Computed values

We ran HSE06 on SrMgAg2In2 (P-3m1) (biaxial ε∥ = -0.5%, (0001) plane) (remark: doubtful) and found that its energy relative to the unstrained cell is 0.520 meV/atom.
When Al2Cu (I4/mmm) is calculated with r2SCAN-L, the formation energy is -0.1 eV/atom. In the lab, Al2Cu (θ, I4/mcm) shows a formation enthalpy of -40.2 kJ/mol.